Computed values

formula	symmetry	case	theory	result
Tm$_2$Ag$_5$In	R$\bar{3}$m, no. 166	-	DFT-PBE	compression modulus 80 GPa
TlI-type tin monosulfide	-	-	optB86b-vdW	magnetic moment per atom 0.00 μB/atom
Cs$_2$KBiBr$_6$	I4/m, no. 87	gap: HSE06, wavelength: 805, thickness: 500	PBE with spin-orbit coupling, by independent particles and with the shift to HSE06's gap, at long wavelengths	n(0) (IPA, with SOC) 1.93; zero-frequency IPA birefringence including spin–orbit interaction 0.010
Cs$_3$Cd$_2$F$_7$	I4/mmm, no. 139	-	r²SCAN+rVV10	magnetic moment per atom 0.00 μB/atom